1. KLi2CuS2 (I4mm): r²SCAN+rVV10 D_calc 2.40 g/cc, E_hull (compound itself excluded from the hull) 65 meV atom⁻¹, atomisation energy per atom 3.53 eV per atom